At the r2SCAN+rVV10//rev-vdW-DF2 level, Hacac/Mo(321) (Hacac: acetylacetone (enol)) (remark: the same calculation in rev-vdW-DF2 missed its lab check on binding energies) shows a harmonic free energy of adsorption at 10 Pa (200 °C) of -1.88 eV, a harmonic free energy of adsorption at 10 Pa (300 °C) of -1.59 eV and a harmonic free energy of adsorption at 10 Pa (400 °C) of -1.30 eV.
At the r2SCAN+rVV10//rev-vdW-DF2 level, C2H6(ads) on Ir(111) (remark: the same calculation in rev-vdW-DF2 missed its lab check on binding energies) shows a harmonic free energy of adsorption at 10 Pa (200 °C) of 0.60 eV, a harmonic free energy of adsorption at 10 Pa (300 °C) of 0.79 eV and a harmonic free energy of adsorption at 10 Pa (400 °C) of 0.98 eV.
According to optB88-vdW//rev-vdW-DF2, CoO adsorbed on Co(0001) (remark: the same calculation in rev-vdW-DF2 missed its lab check on binding energies) has a harmonic free energy of adsorption at 10 Pa (200 °C) of -3.20 eV, a harmonic free energy of adsorption at 10 Pa (300 °C) of -2.94 eV and a harmonic free energy of adsorption at 10 Pa (400 °C) of -2.68 eV.
At the rev-vdW-DF2 level, SiCl3N(CH3)2 on Co/Si-terminated CoSi(100) (remark: this method missed its lab check on binding energies; an adsorbed state has a lower form, perhaps behind a barrier) shows a harmonic free energy of adsorption at 10 Pa (200 °C) of 0.36 eV, a harmonic free energy of adsorption at 10 Pa (300 °C) of 0.64 eV and a harmonic free energy of adsorption at 10 Pa (400 °C) of 0.91 eV.
At the r2SCAN+rVV10//rev-vdW-DF2 level, CH3CH2OH(ads) on Cu(111) (remark: the same calculation in rev-vdW-DF2 missed its lab check on binding energies) shows a harmonic free energy of adsorption at 10 Pa (200 °C) of 0.50 eV, a harmonic free energy of adsorption at 10 Pa (300 °C) of 0.73 eV and a harmonic free energy of adsorption at 10 Pa (400 °C) of 0.96 eV.
According to r2SCAN+rVV10//rev-vdW-DF2, RuO4 adsorbed on Ru(0001) (remark: the same calculation in rev-vdW-DF2 missed its lab check on binding energies; some starts fell apart, so it may be short-lived) has a harmonic free energy of adsorption at 10 Pa (200 °C) of -4.24 eV, a harmonic free energy of adsorption at 10 Pa (300 °C) of -3.99 eV and a harmonic free energy of adsorption at 10 Pa (400 °C) of -3.75 eV.
At the optB88-vdW//rev-vdW-DF2 level, the CH2CH2CH2CH2CH2 ring adsorbed on Al/Rh-terminated RhAl(110) (remark: the same calculation in rev-vdW-DF2 missed its lab check on binding energies) shows a harmonic free energy of adsorption at 10 Pa (200 °C) of 0.53 eV, a harmonic free energy of adsorption at 10 Pa (300 °C) of 0.77 eV and a harmonic free energy of adsorption at 10 Pa (400 °C) of 1.02 eV.
At the RPBE//rev-vdW-DF2 level, C2H2(ads) on Ni(111) (remark: the same calculation in rev-vdW-DF2 missed its lab check on binding energies) shows a harmonic free energy of adsorption at 10 Pa (200 °C) of -0.76 eV, a harmonic free energy of adsorption at 10 Pa (300 °C) of -0.51 eV and a harmonic free energy of adsorption at 10 Pa (400 °C) of -0.25 eV.